Computed values

At the LC-ωPBE level, a Si dangling bond (backed by three Si) near the interface of Al2O3 on Si(001) (0.9 Å into the Si from interface 1, the upper (001) face of Si against Al2O3, total charge 0, reaction: Si• + H2 → Si-H + H) (remark: one path at one site in one model; the bonds that change differ from those named; the same calculation in HSE06 missed its lab check) shows a reaction energy from separated reactants to separated products of 1.22 eV.
According to HSE06 ΔSCF on r²SCAN+rVV10 geometries, an Al atom (in C4H10AlO; bonded to O and C, and to 2 Ge of the surface) of the adsorbed product of the step AlMe2(OiPr) → AlMe(OiPr)* + Me* on clean Ge(100)-p(2×2) with buckled dimers (adsorption density 0.78 nm⁻²) (remark: its lab check passed, but had no case like this; its calibration, in a metal, may not carry over; the product may have lower forms) has a core-level Al 2p3/2 binding energy (from the vacuum level of the adsorbate-free surface, calibrated to one measured line) of 78.66 eV.